Q: What does optB88-vdW//rev-vdW-DF2 give for the reaction cyclo[CH2CH2CH2CH2CHCH]* → cyclo[CH2CH2CH2CHCHCH]* + H* on Ir(100) (remark: the same calculation in rev-vdW-DF2 missed its lab check)?
A: The ETS − EIS, with the adsorbed reactant as initial state is 0.32 eV and the apparent activation barrier, referenced to the gas-phase reactant is -1.42 eV.

Task: estimate the r²SCAN+rVV10//rev-vdW-DF2 result for CH3CH2I(ads) → C2H5(ads) + I(ads) on MeCp-covered Ru(0001) (1.9 MeCp/nm²) (1.59 nm² cell) (remark: the same calculation in rev-vdW-DF2 missed its lab check on clean surfaces' barriers; further bonds break past the saddle).
Answer: ETS − EIS, with the adsorbed reactant as initial state 0.13 eV and activation barrier for the back reaction starting from separately adsorbed products 2.02 eV

Q: What does optB88-vdW//rev-vdW-DF2 give for the reaction Rh(cod)(Cp)* → Rh(cod)* + (Cp)* on Rh(211) precovered with 7.9 O per nm² (1.78 nm² cell, cod: 1,5-cyclooctadiene) (remark: the same calculation in rev-vdW-DF2 missed its lab check on clean surfaces' barriers; the surface itself rearranges; the layer rearranges into a higher form than its reference, and a lower one may exist; an adsorbate's ring lies on the surface, and has nearly left its metal; the top lies below the separated reactants or products)?
A: The ETS − EIS, with the adsorbed reactant as initial state is -0.05 eV.

Task: estimate the RPBE//rev-vdW-DF2 result for the reaction MoO2(acac)2* → MoO(acac)2* + O* on Mo(321) precovered with 5.4 Al per nm² (1.67 nm² cell, acac: acetylacetonate).
Answer: ETS − EIS, with the adsorbed reactant as initial state 0.75 eV and apparent activation barrier, referenced to the gas-phase reactant -2.00 eV

Task: estimate the RPBE//rev-vdW-DF2 result for AlH(CH3)2(a) → Al(CH3)2(a) + H(a) on Al-terminated RuAl(100) predosed to a coverage of 22.3 Ru atoms/nm² (1.07 nm² cell) (remark: a bond is so stretched that an adsorbate may be little more than its pieces; the program warned about an electronic state; an adsorbed state may be short-lived; it may split as it lands; the layer has a lower arrangement that the search missed; the layer is metastable; the top lies below the separated reactants or products).
Answer: ETS − EIS, with the adsorbed reactant as initial state 0.06 eV

Task: estimate the optB88-vdW//rev-vdW-DF2 result for the reaction NiCp(NO)* → Ni(cyclo[CCHCHCHCH])(NO)* + H* on Al-terminated Ni2Al3(10-11) (remark: the same calculation in rev-vdW-DF2 missed its lab check; it probably has a faster way to split; only an estimate, as no saddle converged; further bonds break past the saddle).
Answer: ETS − EIS, with the adsorbed reactant as initial state 0.45 eV and apparent activation barrier, referenced to the gas-phase reactant -3.02 eV